Computed values

a-Ga-Zn-O (cation ratio Ga:Zn = 1:2), metal atom (of those within 4 Å) whose 1s level changes most at an O vacancy (charge +2)
functional: LAK ΔSCF on r²SCAN geometries
remark: not checked against measurements; a learned potential made the glass; some sites include a lasting rearrangement of the glass
1σ of the Ga 2p CLS (N = 6 sites with Ga as that atom): 0.45 eV

amorphous InGaZnO4 (cooled at 3 K/ps), metal with a share of the trapped electrons at an O vacancy holding one H (charge -1; with two electrons trapped on metals)
functional: HSE06 ΔSCF on r²SCAN geometries
remark: not checked against measurements; a learned potential made the glass; some sites may ionize in a larger cell; some sites include a lasting rearrangement of the glass; most sites are probably less stable than at charge +1
1σ of the Ga 2p CLS (N = 24 sites with Ga as that atom): 0.25 eV
1σ of the In 3d CLS (N = 23 sites with In as that atom): 0.23 eV

a-In-Ga-O (cation ratio In:Ga = 1:2), metal with a share of the trapped electrons at an O vacancy holding one H (charge -1; with two electrons trapped on metals)
functional: LAK ΔSCF on r²SCAN geometries
remark: not checked against measurements; a learned potential made the glass; some sites aren't minima in HSE06; some sites include a lasting rearrangement of the glass; most sites are probably less stable than at charge +1
1σ of the Ga 2p CLS (N = 17 sites with Ga as that atom): 0.26 eV

amorphous In-Ga-Zn-O (In:Ga:Zn = 3:2:1), nearest metal to an H on metal at interstitial H (charge -1)
functional: r²SCAN ΔSCF
remark: not checked against measurements; a learned potential made the glass; some sites include a lasting rearrangement of the glass; most sites probably have a lower form
1σ of the Ga 2p CLS (N = 9 sites with Ga as that atom): 0.15 eV
1σ of the Zn 2p CLS (N = 7 sites with Zn as that atom): 0.20 eV